DFT results

- TiNiGa (P-62m), (10-10) face, film 5.8 angstroms in thickness: PBEsol surface energy per unit area 2.5 J/m²